Simulation summary

compound  space group  expt.  functional  calculated band-gap energy [eV]
AlAs (aluminum arsenide)  Pbca  AlAs (F-43m): band gap 2.16 eV (298 K)  HSE06 hybrid DFT  2.4